Task: estimate the DFT-PBEsol result for cotunnite (lead(II) chloride) (Pnma, No. 62) ((010) biaxial strain, ε∥ = +2.25%, ε⊥ = 0) (remark: doubtful).
Answer: CBM effective mass 1.10 m_0

Q: What does RPBE give for Zr3HfO8 (Pmm2, No. 25) (uniaxially strained by +3% along [001], zero transverse strain)?
A: The CBM effective mass is 0.91 m_0.

Q: What does CHGNet 0.3.0+D3(BJ) (machine-learned potential) give for half-Heusler YPdBi (F-43m)?
A: The volume is 24 Å3/atom.

Task: estimate the DFT-PBEsol result for CuGaSe2 (P4/mmm) (+3% uniaxial strain along [001]).
Answer: average DOS within approximately ±0.2 eV of the Fermi level 0.420 states/eV per atom, average electron speed at the Fermi level 7.337 10⁵ m/s and strain energy per atom 6.165 meV/atom

Q: What does DFT-PBEsol give for AgCuAl2 (P3m1)?
A: The lowest zone-center optical phonon frequency (negative if imaginary) is 74.52 cm-1.

Task: estimate the DFT-PBEsol result for GdLaAg4Sn4 (P4mm, No. 99) (+1% biaxial strain parallel to (110)).
Answer: volume 24 Å3/atom

Task: estimate the PBE+U result for EuCo4Ni6Si2 (P4/nmm, No. 129).
Answer: cell length a 8.262 Å and lattice constant c 4.666 Å

Task: estimate the DFT-PBEsol result for a two-dimensional structure of HfVS2Se2.
Answer: magnetic moment per atom 0.2 Bohr magnetons per atom

Q: What does HSE06@PBE give for Mg3S2Se (P-3m1, No. 164) (+2% biaxial strain parallel to (11-20))?
A: The calculated lowest direct bandgap is 3.725 eV.

Task: estimate the DFT-PBEsol result for TiVO4 (P21/m, No. 11) (uniaxial strain ∥ [010]: -1%).
Answer: max. atomic spin moment ms 0.649 μB, strain energy per atom 0.426 meV/atom and σ_uniaxial (tensile > 0) -0.732 GPa

Task: estimate the DFT-PBE result for AuCuHgI4 (P222).
Answer: bulk modulus 15 GPa

Q: What does DFT-PBEsol give for MgNiCr4O8 (F-43m, No. 216) (+3.6% biaxial strain parallel to (111))?
A: The volume is 11 Å3/atom.

As measured, BN (P-6m2) has a = 2.504, c = 6.661 Å (α, hexagonal).
Q: What does r²SCAN+rVV10 give for boron nitride (BN) (P-6m2, No. 187) (remark: doubtful)?
A: The lattice constant c is 6.507 Å.

In experiments on unstrained PbTiO3 (tetragonal, P4mm), the highest zone-centre phonon is 794 cm⁻¹ (single crystal, A1(LO3) mode, Raman).
Task: estimate the DFT-PBE result for tetragonal PTO (-2.4% biaxial strain parallel to (100)) (remark: without LO-TO splitting).
Answer: highest-frequency Γ mode without LO–TO splitting 738 cm-1

Q: What does SCAN give for B2 CoAl (Pm-3m) (on the lattice of CoFe)?
A: The average DOS within approximately ±0.2 eV of the Fermi level is 0.387 states/eV per atom, the electron spin polarization in an energy window around EF is 63.67 % and the max. atomic spin moment ms is 0.204 μB.

Q: What does DFT-PBEsol give for a two-dimensional structure of WMoTe4 (remark: doubtful: it includes the strain energy of another functional's geometry)?
A: The E_form is -0.1 eV per atom.